formula	space group	case	method	remark	EA [eV]	measured
indium(III) nitride	-	(110) slab, approximately 11 Å thick, with Ga on the outermost In sites	PBE	-	5.1	-
AlBN$_{2}$	No. 160	(11$\bar{2}$0)-oriented surface, film thickness 7.2 Å	HSE03	-	2.7	-
wurtzite ZnO	P63mc	(10-10) surface, 5.6 Å film	RPBE+D3	-	4.3	electron affinity = 4.6 eV (single crystal, (10-10) face, sputtered and annealed, extrapolated to time zero after annealing, ARUPS)
In$_{3}$NP$_{2}$	No. 156	(11$\bar{2}$0)-oriented surface, film thickness 7.9 Å	r²SCAN	-	4.5	-
Bi4S3Te3	Cm	(010) surface, 4.2 Å film	RPBE+D3	-	3.3	-
germanium monoselenide	-	two-dimensional structure	optB86b-vdW	-	3.4	-
BZO	No. 140	(100)-oriented surface, film thickness 9.0 Å	r2SCAN+D3(BJ)-ATM	-	2.0	-
antimony(III) telluride	-	two-dimensional structure	HSE06@PBE	-	3.8	-
arsenic(III) sulfide	-	neutral sulfur vacancy (VS) (site 2 of 2) in a sheet, supercell size: 30 atoms	PBE	doubtful	3.9	-
3C-SiC	F-43m	(110) surface, 6.2 Å film, hydrogen-capped	WC	-	2.8	-
HfSnO$_{4}$	No. 65	(010)-oriented surface, film thickness 13.6 Å	PBEsol	-	5.6	-
Si5C	I-4m2	(100) surface, 3.6 Å film, hydrogen-capped	r²SCAN	-	3.3	-